Compound & Symmetry & Theory & Result \\
\hline
tetragonal Zn$_{2}$MgSiO$_{5}$ & P4/nmm, no. 129 & SevenNet-l3i5 (machine-learned potential) & elastic constant C44 57.73 GPa; highest zone-centre vibration of the computed cell 954.9 cm⁻¹; Poisson's ratio (Hill average) 0.343; longitudinal speed of sound in a polycrystal 7.058 km/s; transverse speed of sound in a polycrystal 3.451 km/s; elastic Debye temperature 520.2 K \\
InGa3O6 & R3 & r2SCAN & elastic constant C44 77.20 GPa; Poisson's ratio (Hill average) 0.315; longitudinal speed of sound in a polycrystal 7.005 km/s; transverse speed of sound in a polycrystal 3.640 km/s; elastic Debye temperature 556.6 K \\
hexagonal calcium mercury arsenide (CaHgAs) & P$\bar{6}$2m, no. 189 & PET-OMAD-S (machine-learned potential) & elastic constant C44 13.12 GPa \\
trigonal indium gallium aluminum phosphide (In$_{2}$GaAl$_{3}$P$_{6}$) & P31m, no. 157 & SevenNet-0 (machine-learned potential) & elastic constant C44 28.73 GPa; highest zone-centre vibration of the computed cell 374.9 cm⁻¹; Poisson's ratio (Hill average) 0.313; Vickers hardness (empirical estimate) 4.860 GPa; longitudinal speed of sound in a polycrystal 5.829 km/s; transverse speed of sound in a polycrystal 3.042 km/s \\
trigonal ordered NbWS$_{2.5}$Se$_{1.5}$ & P3m1, no. 156 & PBE+D3(BJ) & elastic constant C44 11.77 GPa \\
hexagonal WSiC$_{2}$ & P6$_{3}$mc, no. 186 & PET-OMat-S (machine-learned potential) & elastic constant C44 69.50 GPa \\
trigonal ordered Mg$_{0.5}$Cd$_{0.5}$S$_{0.5}$Se$_{0.5}$ & P3m1, no. 156 & PBEsol & elastic constant C44 13.86 GPa; Poisson's ratio (Hill average) 0.364; longitudinal speed of sound in a polycrystal 4.277 km/s; transverse speed of sound in a polycrystal 1.975 km/s; elastic Debye temperature 225.6 K \\
tetragonal Fe-Co-Ni compound FeCoNi & I4mm, no. 107 & EAM (force field) & elastic constant C44 109.4 GPa \\
Ga2TeSe & P-3m1 & PET-OMat-S+D3(BJ) (machine-learned potential) & elastic constant C44 8.97 GPa \\
tetragonal lithium calcium silicide (Li$_{2}$CaSi) & P4/mmm, no. 123 & SevenNet-l3i5 (machine-learned potential) & elastic constant C44 13.52 GPa; Poisson's ratio (Hill average) 0.357 \\
tetragonal cadmium phosphide (CdP$_{2}$) & I4$_{1}$22, no. 98 & PET-OMat-S+D3(BJ) (machine-learned potential) & elastic constant C44 42.11 GPa; Poisson's ratio (Hill average) 0.284 \\
Na2TaNbO6 & R3 & MACE-MPA-0 (machine-learned potential) & elastic constant C44 47.42 GPa; highest zone-centre vibration of the computed cell 906.0 cm⁻¹; Poisson's ratio (Hill average) 0.278; longitudinal speed of sound in a polycrystal 5.805 km/s; transverse speed of sound in a polycrystal 3.219 km/s; elastic Debye temperature 461.1 K \\
rhombohedral ordered InSe$_{0.5}$S$_{0.5}$ & R3m, no. 160 & PET-OMAD-S+D3(BJ) (machine-learned potential) & elastic constant C44 14.40 GPa; Poisson's ratio (Hill average) 0.275 \\
Ga3Al2As3Sb2 & R3m & PET-OMat-S (machine-learned potential) & elastic constant C44 29.40 GPa \\
hexagonal ordered AlSe$_{0.5}$S$_{0.5}$ & P6$_{3}$mc, no. 186 & PET-OMAD-S+D3(BJ) (machine-learned potential) & elastic constant C44 12.77 GPa; Poisson's ratio (Hill average) 0.255 \\
hexagonal Co$_{3}$Ti$_{3}$GeSi$_{2}$ & P$\bar{6}$2m, no. 189 & MACE-MPA-0 (machine-learned potential) & elastic constant C44 115.8 GPa; Poisson's ratio (Hill average) 0.316 \\